Within DFT-r2SCAN, the (100) BeZnGe2As4 surface [I-42m, no. 121] (film thickness 5.5 Å) is found to have an E_surf of 0.96 J m⁻².
Within DFT-r2SCAN, the (100) CaZn2GaAl surface [Imm2, no. 44] (film thickness 10.2 Å) is found to have an E_surf of 1.13 J m⁻².
the (100) HgTlCl surface [P4/nmm, no. 129] (film thickness 4.4 Å) was studied in WC (remark: doubtful: it includes the strain energy of another functional's geometry), where its E_surf equals 0.17 J m⁻².
The (010) surface of Au7Ag5 [C2/m] (4.3 Å film) was studied in PET-OMAD-S (machine-learned potential), where its E_surf equals 1.29 J m⁻².
the (001) La2Sb surface [P4/nmm, no. 129] (film thickness 9.0 Å) was studied in PET-OMat-S (machine-learned potential), where its E_surf equals 0.54 J m⁻².
the (010) SrAgCrTe3 surface [P2_1/m, no. 11] (film thickness 8.4 Å) was studied in DFT-r2SCAN, where its E_surf equals 0.52 J m⁻².
Within DFT-r2SCAN, the (001) surface of TaRh [P4/nmm] (17.9 Å film) is found to have an E_surf of 3.04 J m⁻².
the (100) Cs2SbOF5 surface [I4mm, no. 107] (film thickness 12.6 Å) was studied in SevenNet-0 (machine-learned potential), where its E_surf equals 0.11 J m⁻².
The (11-20) surface of Sc3GeS2 [P-3m1] (5.6 Å film) was studied in DFT-r2SCAN, where its E_surf equals 1.36 J m⁻².
Within DFT-PBEsol, the (100) Y3BiTe2 surface [C2/m, no. 12] (film thickness 12.3 Å) is found to have an E_surf of 0.44 J m⁻².
the (11-20) FeCo2Ni4 surface [R3m, no. 160] (film thickness 4.9 Å) was studied in MACE-MPA-0 (machine-learned potential), where its E_surf equals 2.46 J m⁻².
The (100) surface of Na2CdTiO4 [I-4] (12.7 Å film) was studied in r²SCAN+D3(BJ)-ATM, where its E_surf equals 1.04 J m⁻².
The (110) surface of Ag2Cu7 [I4/mmm] (7.7 Å film) was studied in DFT-r2SCAN, where its E_surf equals 1.44 J m⁻².
the (10-10) Rh2Au3Zn4 surface [P-3m1, no. 164] (film thickness 14.8 Å) was studied in vdW-DF3-opt1 (remark: doubtful: it includes the strain energy of another functional's geometry), where its E_surf equals 1.68 J m⁻².
the (100) Cr3Rh4 surface [I4/mmm, no. 139] (film thickness 5.3 Å) was studied in DFT-HSE06 (remark: doubtful: it includes the strain energy of another functional's geometry), where its E_surf equals 2.38 J m⁻².
The (100) surface of SrAg2GaSi [I4mm] (8.9 Å film) was studied in rev-vdW-DF2 (remark: doubtful: it includes the strain energy of another functional's geometry), where its E_surf equals 1.03 J m⁻².
the (100) Fr2AgAuCl6 surface [I4/mmm, no. 139] (film thickness 3.6 Å) was studied in HISS (remark: doubtful: it includes the strain energy of another functional's geometry), where its E_surf equals 0.10 J m⁻².
the (110) RhPt surface [I4_1/amd, no. 141] (film thickness 5.4 Å) was studied in r²SCAN+SOC, where its E_surf equals 2.45 J m⁻².
The (10-10) surface of Mg6IrPd2 [P-3m1] (7.9 Å film) was studied in DFT-PBEsol, where its E_surf equals 1.17 J m⁻².
Within DFT-PBEsol, the (100) InGaAl3P5 surface [Imm2, no. 44] (film thickness 3.9 Å) is found to have an E_surf of 0.74 J m⁻².
The (101) surface of HfZr4Zn [P4/mmm] (12.2 Å film) was studied in SOGGA (remark: doubtful: it includes the strain energy of another functional's geometry), where its E_surf equals 1.99 J m⁻².
Within DFT-PBEsol, the (100) Pd8InAl2 surface [C2/m, no. 12] (film thickness 19.3 Å) is found to have an E_surf of 1.88 J m⁻².
the (100) Nb8Ni surface [I4/mmm, no. 139] (film thickness 4.8 Å) was studied in DFT-HSE06 (remark: doubtful: it includes the strain energy of another functional's geometry), where its E_surf equals 2.64 J m⁻².
the (101) Ti4CrGe3 surface [I4/mcm, no. 140] (film thickness 4.4 Å) was studied in DFT-r2SCAN, where its E_surf equals 1.90 J m⁻².
the (101) Ta2Rh2In surface [I4/mmm, no. 139] (film thickness 9.3 Å) was studied in DFT-r2SCAN, where its E_surf equals 2.34 J m⁻².
Within DFT-r2SCAN, the (001) scheelite-type SrZnF4 surface (film thickness 8.7 Å) is found to have an E_surf of 0.55 J m⁻².
Within DFT-HSE06, the (010) PtAg surface [Pmmn, no. 59] (film thickness 11.8 Å) (remark: doubtful: it includes the strain energy of another functional's geometry) is found to have an E_surf of 1.03 J m⁻².
the (11-20) Ru5Ni2 surface [R-3m, no. 166] (film thickness 4.0 Å) was studied in PET-OMat-S (machine-learned potential), where its E_surf equals 2.55 J m⁻².
the (001) Au3Sn2Sb surface [C2/c, no. 15] (film thickness 9.5 Å) was studied in DFT-r2SCAN, where its E_surf equals 0.61 J m⁻².
The (001) surface of La8Al2Ge [C2/m] (20.1 Å film) was studied in DFT (LDA) (remark: doubtful: it includes the strain energy of another functional's geometry), where its E_surf equals 1.01 J m⁻².
Within DFT-r2SCAN, the (100) TaZn8 surface [I4/mmm, no. 139] (film thickness 8.2 Å) is found to have an E_surf of 0.97 J m⁻².
the (10-10) EuCdSn surface [P6_3mc, no. 186] (film thickness 16.9 Å) was studied in HISS (remark: doubtful: it includes the strain energy of another functional's geometry), where its E_surf equals 1.14 J m⁻².